Calculated properties

Within r2SCAN+rVV10, an uncharged 180° domain wall in an SnS-type monolayer of SnSe (at +2% strain along the armchair axis with the other axis held, started on a row with an upper metal, two walls per 6 cells) (remark: not checked against measurements; the wall may be at a saddle, and functionals differ widely) is found to have a DW energy E_DW (negative if the striped state is preferred) of 60.43 meV/Å and a polar displacement ratio u_max/u_0 (peak between walls over uniform layer) of 0.95.